- KRbSiF2Cl4 (Cm): hybrid DFT (HSE06) (remark: doubtful: it includes the strain energy of another functional's geometry) alloy formation enthalpy from the C2/m parent compounds Rb2SiF2Cl4 and K2SiF2Cl4 2.353 meV atom⁻¹